Computed values

Within optB88-vdW//rev-vdW-DF2, SiOC(CF$_{3}$)(CHC(CF$_{3}$)(O))/Ir(111) (remark: the same calculation in rev-vdW-DF2 missed its lab check; some starts fell apart, so it may be short-lived) is found to have a formation energy (against H2O(g), CH4(g), SiH4(g), HF(g) and H2(g)) of 6.45 eV.
iPr-amd adsorbed on Ni/Si-terminated NiSi(111) (iPr-amd: N,N'-diisopropylacetamidinate) was studied in RPBE//rev-vdW-DF2 (remark: the same calculation in rev-vdW-DF2 missed its lab check), where its formation energy (against CH4(g), NH3(g) and H2(g)) equals 8.13 eV.
Ti(CH3)(NH3)Cp2 adsorbed on N/Ti-terminated TiN(100) was studied in RPBE//rev-vdW-DF2 (remark: the same calculation in rev-vdW-DF2 missed its lab check), where its formation energy (against Ti(s), CH4(g), NH3(g) and H2(g)) equals 12.58 eV.
Within HISS, one extra H2O molecule (intact or dissociated into two OH groups) in amorphous In-Ga-Zn-O (In:Ga:Zn = 1:3:2) (at a site beside a void where it rests at charge 0 as two hydroxyls, with O bonded to Ga at 1.89 Å, Zn at 2.00 Å, Zn at 2.28 Å, and O bonded to Ga at 1.94 Å, Zn at 1.99 Å, Fermi level at the conduction band minimum, against water vapour) (remark: a learned potential made the glass; not checked against measurements, and a related check on crystals missed; without dispersion; one site in one model) is found to have a formation energy (charge 0) of -1.10 eV.
CH on Si-precovered Rh(111) (15.9 Si/nm²) (lateral cell area: 1.01 nm²) was studied in optB88-vdW//rev-vdW-DF2 (remark: the same calculation in rev-vdW-DF2 missed its lab check on clean surfaces), where its formation energy (against CH4(g) and H2(g)) equals 1.03 eV and its change in adsorption energy from the clean surface (positive if weaker) equals 0.38 eV.
CH$_{2}$CHCH adspecies on the Si-terminated (011) surface of IrSi (cell axes b < a < c) was studied in RPBE//rev-vdW-DF2 (remark: the same calculation in rev-vdW-DF2 missed its lab check), where its formation energy (against CH4(g) and H2(g)) equals 3.40 eV.
H_i near the a-HfO$_{2}$/a-InGaZn$_{4}$O$_{7}$ interface (depth of 1.1 Å in amorphous InGaZn$_{4}$O$_{7}$ from interface 1, 1 O neighbor(s) in charge state +1, 1 Hf and 1 Zn neighbor(s) in charge state -1, E$_{F}$ = E$_{VBM}$ of a-InGaZn$_{4}$O$_{7}$, referenced to molecular H$_{2}$) was studied in HSE06 (remark: one site in one model; not checked against measurements), where its formation energy (charge +1) equals -2.95 eV and its formation energy (charge -1) equals 3.57 eV.
Within rev-vdW-DF2, CNH_ads on ruthenium (10$\bar{1}$1) (remark: this method missed its lab check) is found to have a formation energy (against CH4(g), NH3(g) and H2(g)) of 0.71 eV.
Within optB88-vdW//rev-vdW-DF2, OH adsorbed on the Al-terminated θ-CuAl$_{2}$(001) surface (remark: the same calculation in rev-vdW-DF2 missed its lab check) is found to have a formation energy (against H2O(g) and H2(g)) of -1.57 eV.
Within r²SCAN, interstitial F in amorphous In-Ga oxide (In:Ga = 2:1) (at a site where it rests at charge -1 as a fluoride ion, with F bonded to Ga at 2.05 Å, In at 2.17 Å, In at 2.59 Å, Fermi level at the conduction band minimum, against ½F2) (remark: a learned potential made the glass; not checked against measurements; one site in one model) is found to have a formation energy (charge -1) of -2.69 eV.
Within RPBE//rev-vdW-DF2, SiHN(CH$_{3}$)$_{2}$ adsorbed on the Co/Si-terminated CoSi(100) surface (remark: the same calculation in rev-vdW-DF2 missed its lab check) is found to have a formation energy (against CH4(g), NH3(g), SiH4(g) and H2(g)) of 1.67 eV.
Al(CH$_{3}$)$_{3}$Cl_ads on molybdenum (111) was studied in optB88-vdW//rev-vdW-DF2 (remark: the same calculation in rev-vdW-DF2 missed its lab check; some starts fell apart, so it may be short-lived), where its formation energy (against Al(s), CH4(g), HCl(g) and H2(g)) equals -1.82 eV.
Within HSE06, interstitial fluorine in amorphous gallium zinc oxide (Ga:Zn = 2:1) (fluoride site in the -1 state, F–cation distances 1.96 Å (Ga) and 1.99 Å (Zn), E$_{F}$ at the CB edge, ref. ½F$_{2}$) (remark: a learned potential made the glass; not checked against measurements; one site in one model) is found to have a formation energy (charge -1) of -3.36 eV.
SiH2OCH(CH2N(CH3)2)(CH3) adsorbed on Ni(111) was studied in RPBE//rev-vdW-DF2 (remark: the same calculation in rev-vdW-DF2 missed its lab check), where its formation energy (against CH4(g), NH3(g), H2O(g), SiH4(g) and H2(g)) equals 4.73 eV.
an O$_{2}$ molecule at an interstitial site in amorphous InGaZnO with an In:Ga:Zn ratio of 1:1:2 (next to a void, where at charge 0 it settles as triplet-state O$_{2}$, both O atoms lacking metal bonds, Fermi level at the bottom of the conduction band, O$_{2}$ gas as the reference state) was studied in HISS (remark: a learned potential made the glass; not checked against measurements, and a related check on crystals missed; without dispersion; one site in one model), where its formation energy (charge 0) equals 1.09 eV, its formation energy (charge -1) equals 0.10 eV and its formation energy (charge -2) equals -0.30 eV.
the O-site N dopant in a-In$_{2}$O$_{3}$ (O position with first-shell In at 2.07, 2.08, 2.14 Å in the undefected host, E$_{F}$ at the CB minimum, (1/2)N$_{2}$ and (1/2)O$_{2}$ as energy references) was studied in DD-PBE0 (remark: a learned potential made the glass; not checked against measurements, and a related check on crystals missed; one site in one model), where its formation energy (charge +1) equals 5.35 eV and its formation energy (charge -1) equals 4.39 eV.
Ta(CH$_{3}$) adsorbate on Al$_{3}$Ta(110), Al-terminated was studied in RPBE//rev-vdW-DF2 (remark: the same calculation in rev-vdW-DF2 missed its lab check), where its formation energy (against Ta(s), CH4(g) and H2(g)) equals 2.18 eV.
Within rev-vdW-DF2, SiHI2 adsorbed on Si-terminated ZrSi2(021) (axes c < a < b) (remark: this method missed its lab check) is found to have a formation energy (against HI(g), SiH4(g) and H2(g)) of -2.72 eV.
the AlCl4 adsorbate on the Al/Ir-terminated IrAl(110) facet was studied in rev-vdW-DF2 (remark: this method missed its lab check), where its formation energy (against Al(s), HCl(g) and H2(g)) equals -5.55 eV.
SiFI2 adsorbed on Si-terminated C54-TiSi2(111) was studied in r2SCAN+rVV10//rev-vdW-DF2 (remark: the same calculation in rev-vdW-DF2 missed its lab check), where its formation energy (against HF(g), SiH4(g), HI(g) and H2(g)) equals -3.73 eV.
Ni(cyclo[CCHCHCHCH])Cp adsorbed on Ni-terminated δ-Ni2Si(100) (axes b < a < c) was studied in r2SCAN+rVV10//rev-vdW-DF2 (remark: the same calculation in rev-vdW-DF2 missed its lab check), where its formation energy (against Ni(s), CH4(g) and H2(g)) equals 10.28 eV.
CH$_{3}$C(CH$_{2}$)NCCH$_{3}$ adsorbate on CoSi$_{2}$(111), Si-terminated was studied in rev-vdW-DF2 (remark: this method missed its lab check), where its formation energy (against CH4(g), NH3(g) and H2(g)) equals 4.70 eV.
Within DD-PBE0, N on O's site in amorphous InGaZnO4 (cooled at 270 K/ps) (at an O site originally bonded to Ga at 1.83 Å, Ga at 1.99 Å, In at 2.21 Å, In at 2.45 Å, Fermi level at the conduction band minimum, against ½N2 and ½O2) (remark: a learned potential made the glass; not checked against measurements, and a related check on crystals missed; a single hole may be bound too weakly; one site in one model; may include the glass's own relaxation) is found to have a formation energy (charge 0) of 4.83 eV.
Within RPBE//rev-vdW-DF2, the CH$_{2}$CH$_{2}$CHCHCH ring adsorbed on the Si-terminated (011) face of RhSi in the MnP structure (cell setting b < a < c) (remark: the same calculation in rev-vdW-DF2 missed its lab check) is found to have a formation energy (against CH4(g) and H2(g)) of 5.63 eV.